Calculated properties

Task: estimate the optB88-vdW//rev-vdW-DF2 result for NH<sub>3</sub>* + O* → NH<sub>2</sub>* + OH* on the Si-terminated C49-TiSi<sub>2</sub>(021) surface (lattice parameters a < c < b) (remark: not checked against measurements).
Answer: reaction energy (each species adsorbed separately) -0.57 eV

Q: What does HSE06+rVV10 on r2SCAN+rVV10 geometries give for single Bi atom on freestanding 1H-WSe<sub>2</sub> monolayer with two adjacent Se vacancies in the top Se layer (remark: the same calculation in r2SCAN+rVV10 missed its lab check)?
A: The binding energy (at its deepest site, against the free atom, positive if bound) is 3.50 eV, the energy relative to the free atom (at the transition state for passing through) is 3.36 eV, the energy relative to an adatom on the pristine sheet (at its deepest site) is -3.15 eV and the energy relative to an adatom on the pristine sheet (at the transition state for passing through) is 3.70 eV.

Q: What does PBE0-D3(BJ)//ωB97X-D3(BJ) give for the dissociative attachment process e + AlH<sub>2</sub>Br → H⁻ + AlHBr in the gas phase (remark: not checked against measurements)?
A: The thermochemical threshold energy at 0 K is 2.73 eV.

Task: estimate the ωB97M-V//ωB97X-D3(BJ) result for the gas-phase dissociation NbF4⁻ → NbF3 + F⁻ (remark: not checked against measurements; a ground state's spin is unsure).
Answer: dissociation energy at 0 K 4.01 eV

Q: What does r2SCAN+rVV10 give for tetragonal (P42/nmc) Hf<sub>0.5</sub>Zr<sub>0.5</sub>O<sub>2</sub> co-doped with Gd on 12.5% and Ce on 6.25% of the cation sites, with compensating vacancies on 3.12% of the O sites (zero pressure, one Hf<sub>13</sub>Zr<sub>13</sub>Gd<sub>4</sub>Ce<sub>2</sub>O<sub>62</sub> SQS) (remark: the tetragonal cell is distorted, and is tetragonal only on average; nearer to cubic than to tetragonal)?
A: The effective coordination number of Gd is 7.7, the mean bond length of Gd is 2.351 Å, the effective coordination number of Hf is 6.7, the mean bond length of Hf is 2.134 Å, the effective coordination number of Zr is 7.0 and the mean bond length of Zr is 2.169 Å.

Q: What does RPBE ΔSCF on r2SCAN+rVV10 geometries give for a C atom (in C10H9Co2O4; bonded to C and 2 Co, and to 2 Ru of the surface) of reacted dicobalt hexacarbonyl tert-butylacetylene (split into C10H9Co2O4 (on Al and Ru), 2 × CO (on Ru) and H (on Ru)) on pristine RuAl (110) facet (adsorbate coverage of 1.00 per nm²) (remark: its lab check passed, but had no case like this; other products may be lower)?
A: The core-level C 1s binding energy (from the Fermi level, calibrated to one measured line) is 284.13 eV.

Q: What does binary-encounter-Bethe (BEB) theory on Hartree-Fock orbitals with an ωB97M-V threshold give for gaseous CoBr(CO) (name: bromo(carbonyl)cobalt) (remark: not checked against measurements; Hartree-Fock's electronic state may differ from DFT's)?
A: The total electron-impact ionization cross section at 70 eV is 9.65 Å², the total electron-impact ionization cross section at 100 eV is 9.58 Å², the total electron-impact ionization cross section at 200 eV is 8.05 Å², the total electron-impact ionization cross section at 500 eV is 5.07 Å² and the total electron-impact ionization cross section at 1000 eV is 3.19 Å².

Q: What does r2SCAN+rVV10//rev-vdW-DF2 give for the reaction SiI4* → SiI3* + I* on Si-terminated CoSi2(111) (remark: not checked against measurements)?
A: The reaction energy (each species adsorbed separately) is -1.77 eV.

Q: What does HSE06 (partly with r2SCAN force constants) + T-matrix and Boltzmann transport give for interstitial B in C (Fd-3m) (charge -1, no free-carrier scattering, 1e20 defects/cm³) (remark: the same calculation in r2SCAN missed its lab check on dopants that give free carriers; from a small supercell, whose images affect the defect strongly)?
A: The mean phonon-defect scattering rate (4 THz) is 0.32 ns⁻¹, the mean phonon-defect scattering rate (6 THz) is 2.0 ns⁻¹, the mean phonon-defect scattering rate (8 THz) is 8.8 ns⁻¹, the mean phonon-defect scattering rate (12 THz) is 170 ns⁻¹, the mean phonon-defect scattering rate (16 THz) is 140 ns⁻¹ and the mean phonon-defect scattering rate (24 THz) is 110 ns⁻¹.

Task: estimate the optB86b-vdW result for an antiparallel bilayer of MgCl2 on H-MoTe2 midway between AbA BaC and AbA CbA stacking (sites labeled bottom to top, uppercase for anions and lowercase for cations, strained to the same lattice parameter) (remark: not checked against measurements; sensitive to the choice of valence shells).
Answer: energy relative to AbA BaC stacking 12.37 meV per unit cell and interlayer spacing between the facing atomic planes 3.516 Å

Q: What does DFT (r2SCAN) give for AlB2 (P6/mmm) (r2SCAN structure)?
A: The ballistic conductance per area (across the (0001) plane) is 1.02 ×10¹⁵ S/m², the ballistic conductance per area (across the (10-10) plane) is 0.744 ×10¹⁵ S/m², the ballistic conductance per area (across the (11-20) plane) is 0.708 ×10¹⁵ S/m² and the ballistic conductance per area (across the (10-11) plane) is 0.823 ×10¹⁵ S/m².

Task: estimate the DLPNO-CCSD(T)/CBS//B3LYP-D4 plus ωB97M-V/SMD solvation result for water-induced Ga–P bond scission in aqueous Ga(OH)<sub>2</sub>(H<sub>2</sub>O)-PH<sub>2</sub> (a molecular model of GaP) (microsolvated by 3 additional waters, hydrolysis in pure water) (remark: this method missed its lab check; includes the metal's uptake of water; the metal may hold too few waters).
Answer: Gibbs energy of the reactant complex relative to the separated reactants (25 °C) -0.8 kJ/mol, Gibbs energy of the first transition state relative to the separated reactants (H transfer, 25 °C) 72.2 kJ/mol, Gibbs energy of the intermediate relative to the separated reactants (with the bond whole and no new group other than water on the metal, 25 °C) 16.2 kJ/mol and Gibbs energy of the product complex relative to the separated reactants (25 °C) -3.9 kJ/mol